Simulation summary

Within AM05, the (110) surface of W2MoCo3 [Pmm2] (4.3 Å thick film) (remark: doubtful: it includes the strain energy of another functional's geometry) is found to have a surface energy γ of 2.93 J m-2.

The (100) surface of CaPtH4 [Immm] (5.8 Å thick film) was studied in GGA-PBEsol, where its surface energy γ equals 0.69 J m-2.

The (100) surface of Ti2NbC2N [I4mm] (9.2 Å film) was studied in optB88-vdW (remark: doubtful: it includes the strain energy of another functional's geometry), where its surface energy γ equals 3.39 J m-2.

The (10-10) surface of Pb6STe5 [P-3m1] (7.8 Å thick film) was studied in optPBE-vdW (remark: doubtful: it includes the strain energy of another functional's geometry), where its surface energy γ equals 0.44 J m-2.

The (11-20) surface of CsICl6 [R-3m] (15.0 Å thick film) was studied in r2SCAN+SOC (remark: doubtful: it includes the strain energy of another functional's geometry), where its surface energy γ equals 0.04 J m-2.

Within rev-vdW-DF2, the (010) surface of orthorhombic Ti3Sn (10.4 Å thick film) (remark: doubtful: it includes the strain energy of another functional's geometry) is found to have a surface energy γ of 1.67 J m-2.

The (100) surface of PuOF [P4/nmm] (7.8 Å thick film) was studied in SevenNet-0 (machine-learned potential), where its surface energy γ equals 0.66 J m-2.

The (0001) surface of CoPt2Al4 [R-3m] (6.8 Å thick film) was studied in HSE (remark: doubtful: it includes the strain energy of another functional's geometry), where its surface energy γ equals 1.58 J m-2.

Within r²SCAN, the (001) surface of Rh8Sn [I4/mmm] (7.7 Å thick film) is found to have a surface energy γ of 2.29 J m-2.

The (110) surface of NaBaHgBi [F-43m] (14.1 Å thick film) was studied in mBEEF (remark: doubtful: it includes the strain energy of another functional's geometry), where its surface energy γ equals 0.34 J m-2.

Within HSE, the (11-20) surface of SrCuGe [P-6m2] (10.4 Å thick film) (remark: doubtful: it includes the strain energy of another functional's geometry) is found to have a surface energy γ of 0.92 J m-2.

The (001) surface of CoVO4 [C2/m] (11.8 Å film) was studied in GGA-PBEsol, where its surface energy γ equals 0.89 J m-2.

The (110) surface of Sc4Rh3Cu [P4/mmm] (11.2 Å thick film) was studied in r2SCAN+SOC (remark: doubtful: it includes the strain energy of another functional's geometry), where its surface energy γ equals 1.65 J m-2.

Within BEEF-vdW, the (11-20) surface of AgCu3 [R-3m] (5.3 Å film) (remark: doubtful: it includes the strain energy of another functional's geometry) is found to have a surface energy γ of 1.10 J m-2.

Within r²SCAN, the (010) surface of Ba2Se3 [P-1] (9.8 Å thick film) is found to have a surface energy γ of 0.45 J m-2.

Within revTPSS, the (110) surface of In2SeS [Pmn21] (7.6 Å film) (remark: doubtful: it includes the strain energy of another functional's geometry) is found to have a surface energy γ of 0.41 J m-2.

The (100) surface of Cs4TeHI [I4mm] (5.6 Å thick film) was studied in r²SCAN, where its surface energy γ equals 0.13 J m-2.

The (0001) surface of MgGa2 [P6_3/mmc] (3.4 Å thick film) was studied in HSE (remark: doubtful: it includes the strain energy of another functional's geometry), where its surface energy γ equals 1.52 J m-2.

Within GGA-PBEsol, the (010) surface of SrSiO3 [Pna2_1] (5.6 Å thick film) is found to have a surface energy γ of 0.59 J m-2.

The (100) surface of TiNbGe [I4/mmm] (11.2 Å thick film) was studied in PET-OMAD-S (machine-learned potential), where its surface energy γ equals 2.13 J m-2.

Within HSE, the (0001) surface of PdAu12In6 [R-3] (8.0 Å thick film) (remark: doubtful: it includes the strain energy of another functional's geometry) is found to have a surface energy γ of 0.53 J m-2.

The (010) surface of La3Au2Si4 [C2/m] (4.2 Å thick film) was studied in optB88-vdW (remark: doubtful: it includes the strain energy of another functional's geometry), where its surface energy γ equals 1.35 J m-2.

The (11-20) surface of Co3Ag2Cu2 [R3m] (5.2 Å thick film) was studied in EAM (force field), where its surface energy γ equals 1.50 J m-2.

The (110) surface of RuRhZnSn [F-43m] (4.4 Å thick film) was studied in HSE (remark: doubtful: it includes the strain energy of another functional's geometry), where its surface energy γ equals 1.85 J m-2.